Simulation summary

[Zn(HCO3)(OH)(H2O)4](aq), octahedral, singlet, ligand bound by 1 O, protonated at O; ligand, in any protonation state: carbonate; B3LYP-D4/C-PCM with 12 explicit outer waters; mean bond length from Zn to the ligand's O: 2.074 Å; mean bond length from Zn to hydroxide: 2.001 Å; mean bond length from Zn to water: 2.205 Å; number of hydrogen bonds donated to the outer waters: 8; number of hydrogen bonds accepted from the outer waters: 5
aqueous [Zn(HO2)3(H2O)2]⁻, trigonal bipyramidal, singlet, ligand bound by 3 O, protonated at O ×3; ligand, in any protonation state: peroxide; B3LYP-D4/C-PCM with 12 explicit outer waters; mean bond length from Zn to the ligand's O: 2.009 Å; mean bond length from Zn to water: 2.212 Å; number of hydrogen bonds donated to the outer waters: 4; number of hydrogen bonds accepted from the outer waters: 7